[rev-vdW-DF2//r2SCAN+rVV10] a-Si3N4 with an areal density of 4.3 per nm² for NH2 and 4.3 per nm² for NH, reaction N-H* + Ru(tmm)(CO)3 → N-Ru(CO)3(tmm·H)* (Ru(tmm)(CO)3 = tricarbonyl(trimethylenemethane)ruthenium) at a full inhibitor layer of 2,2,6,6-tetramethyl-3,5-heptanedione (enol) (bound by Hthd + NH2* → C11H19O2* + NH3; 1.7 per nm²), 1.16 nm² surface unit cell (remark: not checked against measurements; from a constrained structure, not a true saddle; its edge-sharing tetrahedra may be unusually reactive; one patch of a glass that a learned potential made; the slab has a lower form): transition-state energy relative to the separated reactants = 4.02 eV, Ea from the adsorbed state = 4.47 eV, inhibitor-induced shift in transition-state energy (inhibited minus uninhibited surface, each at its best site) = 3.63 eV
[RPBE//r2SCAN+rVV10] α-cristobalite SiO2(101) with 4.9 single silanols per nm², reaction O-Hf(NEt2)3* → O-Hf(NHEt)(NEt2)2* + CH2=CH2 (alkene elimination; following O-H* + Hf(NEt2)4 → O-Hf(NEt2)3* + HNEt2; the grafted Hf is bonded to one O and one OH of the surface), 1.63 nm² cell (remark: not checked against measurements): ΔE to the non-interacting products (reaction energy) = 0.28 eV, energy change of reaction to the separated products at the most favorable site identified = 0.04 eV, E_rxn, adsorbed final state, no desorption = 0.66 eV, ΔE_des of the gaseous product = -0.38 eV
[transition-state theory on rev-vdW-DF2//r2SCAN+rVV10] pristine Mo(110), reaction TaCl5 → TaCl4* + Cl* at a full inhibitor layer of (dimethylamino)trimethylsilane (bound by SiMe3(NMe2) → SiC5H14N* + ½ H2; 2.0 per nm²), less one molecule per cell,, A = 1.54 nm², P = 10 Pa (remark: not checked against measurements; the product can fall back, so it assumes a further step that takes 1 s; with estimated vibrations): base-10 logarithm of the per-site net rate in s⁻¹ at 250 °C, assuming no competing reactions = 0.4, base-10 logarithm of the per-site net rate in s⁻¹ at 400 °C, assuming no competing reactions = 0.3, base-10 logarithm of the per-site net rate in s⁻¹ at 550 °C, assuming no competing reactions = 0.2
[ωB97M(2)//PBE0-D3(BJ)] the gas-phase reaction Ti(NMe2)3(NSi2H6) → Ti(NMe2)3 + NSi2H6, NSi2H6: disilylamido (remark: not checked against measurements): bond dissociation enthalpy at 298 K = 442.4 kJ mol⁻¹
[RPBE] fcc copper, O in an interstitial position, in the lowest-energy configuration along its migration path (remark: the same calculation in PBEsol missed its lab check): isotropic elastic dipole (positive for lattice expansion) = 9.6 eV
[HSE06 on r2SCAN+rVV10 geometries] an SnS-type monolayer of SnS, at +2% strain along the zigzag axis with the other axis held, in a form with no polar shift, on the polar form's lattice (remark: not checked against measurements): energy relative to the polar phase = 118.09 meV per 4-atom cell
[scalar-relativistic r2SCAN] single gas-phase pair of neutral Mn and Cu atoms, lowest electronic state identified: E(next) − E(lowest) for the electron configurations found at R = 1.5 Å = 0.54 eV, E(next) − E(lowest) for the electron configurations found at R = 1.6 Å = 0.66 eV, E(next) − E(lowest) for the electron configurations found at R = 1.8 Å = 0.88 eV
[r2SCAN-D4//ωB97X-D3(BJ)] gas-phase dissociative electron attachment e⁻ + SiH2F(NsBu2) → SiH2(NsBu2) + F⁻ (remark: not checked against measurements): 0 K thermochemical limit for the reaction = 3.20 eV
[PW6B95-D3(BJ)//ωB97X-D3(BJ)] gas-phase Nb(CH3)3Cl2 + AlH3 ligand-exchange product complex before dissociation into NbH(CH3)2Cl2 and AlH2(CH3), calculated as a singlet (remark: not checked against measurements): H_rel (298 K, separated reactants as zero) = -136.8 kJ mol⁻¹
[G0W0 from r2SCAN + r2SCAN relaxation energies] corundum-type gallium oxide, Pb substitutional on Ga (remark: spin-orbit coupling matters here, and is left out; a charge may not be stable; the host's gap may be too narrow; not converged with the cell's size; not checked against measurements): trap level Et − Ev (+/0) = 3.86 eV, trap level Et − Ev (0/−) = 3.73 eV
[LAK ΔSCF on r2SCAN geometries] amorphous phase of In-Ga-Zn-O with 3:1:2 cation stoichiometry, In atom (with a share of the trapped electrons; neighbours O at 2.13, 2.16, 2.23 and 2.34 Å; nearest metal Ga at 2.55 Å; 1.88 Å from the defect) at an O vacancy (charge 0; the missing O was bonded to 1 In, 1 Ga and 2 Zn; nearest metals Ga at 1.7 Å, In at 1.9 Å, Zn at 2.4 Å, Zn at 2.9 Å and Zn at 2.9 Å) (remark: not checked against measurements; a learned potential made the glass; includes a lasting rearrangement of the glass): ΔEB(In 3d) with respect to the pristine-film In average = 0.00 eV
[r2SCAN ΔSCF on r2SCAN+rVV10 geometries] bare alpha-Al2O3 (0001), C atom (bonded to H, 2 C and Pt, and to Al of the surface) of intact adsorbed Pt(MeCp)Me3, adsorbate coverage of 0.73 per nm² (remark: not checked against measurements): core-level C 1s binding-energy shift (relative to C bonded to H, 2 C and Pt in gaseous Pt(MeCp)Me3, 1.43, 1.43 and 2.33 Å from its heavy neighbours) = 0.14 eV, initial-state part of the C 1s shift (relative to C bonded to H, 2 C and Pt in gaseous Pt(MeCp)Me3, 1.43, 1.43 and 2.33 Å from its heavy neighbours) = 0.90 eV, final-state (screening) part of the C 1s shift (relative to C bonded to H, 2 C and Pt in gaseous Pt(MeCp)Me3, 1.43, 1.43 and 2.33 Å from its heavy neighbours) = -0.76 eV
[DFT (PBEsol)] Ni on the Mo site at the (112)[1-10] symmetric tilt grain boundary in C11b MoSi2, one segregated atom for every 0.82 nm² of boundary (remark: not checked against measurements): segregation energy at the most stable site, relative to a substitutional site in bulk MoSi2 (negative = favorable segregation) = -0.62 eV
[r2SCAN meta-GGA] O_i defect in amorphous In-Ga-Zn oxide, cation ratio In:Ga:Zn = 5:1:3, charge -1, with O bonded to Zn at 1.99 Å, In at 2.22 Å, In at 2.39 Å, In at 2.63 Å (remark: a learned potential made the glass): Bader charge q_Bader of that O = -0.96 e
[PBEsol ΔSCF on HSE06 geometries] SiO2 on (001)-oriented Si0.75Ge0.25 strained to match the silicon lattice, Si atom (bonded to 2 O at 1.64 to 1.65 Å and 2 Si at 2.33 to 2.35 Å; 3.9 Å from the defect's centre; 0.8 Å into the Si0.75Ge0.25 from the interface) at interstitial H (charge +1; 1.4 Å into the amorphous SiO2 from the interface) in a stack (remark: atoms' shifts narrowly missed their lab check; one small model of the interface; the alloy is an ordered stand-in; the frozen core made Si's shifts 12% too large in test molecules): Si 2p BE shift vs. the same atom without the defect = 0.32 eV, contribution of initial-state effects to the silicon 2p XPS shift compared with the same atom without the defect = 0.36 eV, Si 2p ΔBE, final-state part (with defect minus without, same atom) = -0.04 eV
[B2GP-PLYP-D3(BJ)//ωB97X-D3(BJ)] gas-phase ion-pair formation e⁻ + RhCp(cod) → Rh(cod)⁺ + Cp⁻ + e⁻, cod: 1,5-cyclooctadiene (remark: not checked against measurements): 0 K thermochemical limit for the reaction = 8.42 eV
[ωB97X-D3(BJ)] gaseous Si3H8⁺, doublet, cation of: trisilane: ZPVE = 1.798 eV
[PBE0-D3(BJ)] gaseous SiMe3(NHSiMe3): Si-C bond distance, center to ligand = 1.874 Å, Si-N bond distance, center to ligand = 1.733 Å, q(Si) of the central atom, IAO = 1.30 e, QTAIM charge on the central Si = 2.94 e
[transition-state theory on rev-vdW-DF2//r2SCAN+rVV10] bare Ru(0001), tetrakis(tert-butoxo)hafnium adsorbed on a full inhibitor layer of pyridine (bound by pyridine → pyridine*; 2.5 per nm²), 1.57 nm² cell (remark: not checked against measurements; with estimated vibrations): Ea(molecular desorption, 250 °C) in the Arrhenius rate law = 0.86 eV, decadic logarithm of the molecular desorption rate constant in s⁻¹ at 150 °C = 10.6, decadic logarithm of the molecular desorption rate constant in s⁻¹ at 250 °C = 12.6
[PBE0-D3(BJ)//ωB97X-D3(BJ)] dissociative electron attachment to gas-phase GeFI2 yielding GeFI⁻ + I (remark: not checked against measurements): 0 K thermochemical limit for the reaction = -0.45 eV
[HSE06-D3(BJ)//r2SCAN+rVV10] hydroxylated anatase TiO2(001), with 4.7 terminal OH per nm², reaction O-H* + (O)2TiCl2* → (O)3TiCl* + HCl (later ligand exchange; following O-H* + TiCl4 → O-TiCl3* + HCl and then O-H* + O-TiCl3* → (O)2TiCl2* + HCl; the grafted Ti is bonded to two O of the surface), 1.28 nm² cell (remark: not checked against measurements; may be largely strain): ΔE to the non-interacting products (reaction energy) = 1.22 eV, E_rxn, adsorbed final state, no desorption = 0.91 eV, ΔE_des of the gaseous product = 0.31 eV
[HSE06 hybrid DFT] an O vacancy near the interface of amorphous Al2O3 on amorphous In3GaZn2O8, 5.4 Å into the amorphous In3GaZn2O8 from interface 1, at a site bonded to 3 In + 1 Zn (remark: one site in one model; one charge is only metastable; the glass itself may hold the carrier; a nearby site is lower; a lower state of another sort isn't counted; a charge may be bound only by the small cell; a lower structure may be missing; this method missed its lab check; includes rebonding): optical (vertical) transition level ε_opt(+1→+2) with respect to the valence band maximum of amorphous In3GaZn2O8 = 1.88 eV, Franck-Condon shift in the final state of the +1 → +2 charge transition = 0.57 eV, ΔQ (+2/+1) = 8.4 amu^½ Å
[HSE06 hybrid DFT] diamond cubic Si (Fd-3m), Pd on Si's site, charge +1, spin 1/2, about C3v symmetry, nucleus: Si with 3 Si at 2.34 to 2.38 Å and 1 Pd at 2.38 Å, 3.99 Å from the atom with the most spin, mean of 3 alike (remark: rough, as it's sensitive to the k-mesh; the isotropic part lacks core polarization): ²⁹Si HFC Axx (principal value of smallest magnitude) = -3.93 MHz, ²⁹Si hyperfine parameter A2 (principal values ordered by magnitude) = -5.22 MHz, largest-magnitude principal component of A(²⁹Si) = -16.4 MHz
[PBEsol (partly with r2SCAN force constants) + T-matrix and Boltzmann transport] zinc-blende InP (F-43m), Sb on In's site, charge +1, 1 unpaired electron, no free-carrier scattering, 1e20 defects/cm³ (remark: the same calculation in r2SCAN missed its lab check on dopants that give free carriers; the defect's scattering is probably a little low; leaves out scattering by the defect's spin or reorientation; from a small supercell, whose images affect the defect strongly): phonon heat conductivity at a temperature of 200 K = 28.2 W/m-K, phonon heat conductivity at a temperature of 400 K = 15.8 W/m-K, phonon heat conductivity at a temperature of 600 K = 10.7 W/m-K
[LAK on r2SCAN geometries] amorphous phase of In-Ga-Zn-O with 1:3:2 cation stoichiometry, Zn atom (bonded to 4 O; 3.46 Å from the defect) at an O vacancy holding one H (charge -1; as H on metal; the missing O was bonded to 2 Ga and 1 Zn; nearest metals Zn at 1.2 Å, Ga at 1.8 Å, Ga at 2.2 Å, Zn at 3.1 Å and Zn at 3.6 Å) (remark: such values missed their lab check; a learned potential made the glass; metals trap two of the electrons, and in HSE06 such forms are almost never as stable as charge +1; includes a lasting rearrangement of the glass): ⁶⁷Zn NMR quadrupolar coupling parameter C_Q = -19.5 MHz
[r2SCAN meta-GGA] amorphous Ga-Zn oxide (Ga:Zn = 1:2), Zn atom (bonded to 4 O; 3.15 Å from the defect) at an O vacancy (charge 0; the missing O was bonded to 1 Ga and 3 Zn; nearest metals Zn at 1.5 Å, Ga at 1.7 Å, Zn at 2.0 Å, Zn at 3.1 Å and Zn at 3.2 Å) (remark: not checked against measurements; a learned potential made the glass; with the core hole its sign may differ): Zn 1s binding energy shift in the initial-state approximation, relative to the Zn mean in the pristine film = -0.32 eV, ΔEB(Zn 1s, initial state) with respect to the same site in the defect-free cell = -0.07 eV
[LAK on r2SCAN geometries] amorphous phase of In-Ga-Zn-O with 1:3:6 cation stoichiometry, Zn atom (bonded to 4 O at 1.95 to 2.03 Å), quenched, defect-free, sample ID 3 (remark: such values missed their lab check; a learned potential made the glass): ⁶⁷Zn NMR quadrupolar coupling parameter C_Q = 16.0 MHz
[r2SCAN+rVV10] M-phase (P21/c) Hf0.5Zr0.5O2 (-111) film with 5 layers of metal ions and vacuum on both sides, Hf/Zr alternating plane by plane, after adsorption of 4 H2O per side per 44 Å² cell (remark: not checked against measurements; some molecules are loosely bound and turn easily; sensitive to the arrangement of H): average bond length of OH bonded to 2 cations on the surface with the higher vacuum level = 2.18 Å, average partial charge (Bader) on OH attached to 2 cations on the face where the vacuum level is higher = -0.69 e, mean Bader charge of H2O bound to no cations (at the face with the higher vacuum level) = -0.01 e, mean bond distance of H2O attached to 1 cation on the side with the higher vacuum level = 2.33 Å, mean net charge per H2O from Bader analysis (bound to 1 cation, higher-vacuum-level face) = 0.01 e
[a collision-limit estimate on r2SCAN-D4//PBE0-D3(BJ)] the gas-phase reaction ZnCl(StBu) → ZnCl + StBu (remark: not checked against measurements): log10 of the upper limit to the high-pressure-limit rate constant (s⁻¹) at 200 °C = -17.3, log10 of the upper limit to the high-pressure-limit rate constant (s⁻¹) at 300 °C = -11.1, log10 of the upper limit to the high-pressure-limit rate constant (s⁻¹) at 400 °C = -6.7
[r2SCAN meta-GGA] indium gallium oxide (amorphous, 2 In per 1 Ga), O atom (bonded to 2 In and 1 Ga; 2.53 Å from the defect) at interstitial H (charge -1; as H on metal; nearest metals Ga at 1.5 Å, Ga at 2.6 Å, Ga at 2.9 Å, In at 2.9 Å and In at 3.3 Å) (remark: such values missed their lab check; a learned potential made the glass; usually not the lowest form at this charge; includes a lasting rearrangement of the glass): ¹⁷O NMR quadrupolar coupling parameter C_Q = 5.84 MHz, electric field gradient asymmetry parameter = 0.34
[r2SCAN on r2SCAN+rVV10 geometries] TiSi2(001) (Strukturbericht C54, clean surface), O atom (bonded to C, and to Si and Ti of the surface) of intact adsorbed CF3COOH, adsorbate coverage of 0.64 per nm² (remark: the thin slab distorts; the surface is metastable, as it has a lower form): Bader atomic charge q(O) in the electronic ground state = -1.35 e, Bader charge on O in the core-hole state, including the charge of the hole = -0.83 e, Bader electrons gained by the adsorbate upon core-hole creation (overestimates the charge transfer) = 0.42
[r2SCAN meta-GGA] indium gallium oxide (amorphous, 1 In per 5 Ga), O atom (bonded to 4 Ga; 3.08 Å from the defect) at interstitial H (charge -1; as a hydroxyl; nearest metals Ga at 2.3 Å, Ga at 2.4 Å, In at 2.6 Å, Ga at 2.8 Å and Ga at 3.0 Å) (remark: not checked against measurements; a learned potential made the glass; metals trap two of the electrons, and in HSE06 such forms are almost never as stable as charge +1; without the cell's charged background, about 0.2 eV higher per unit of positive charge; with the core hole its sign may differ): O 1s binding energy shift in the initial-state approximation, relative to the O mean in the pristine film = 0.55 eV, ΔEB(O 1s, initial state) with respect to the same site in the defect-free cell = -0.10 eV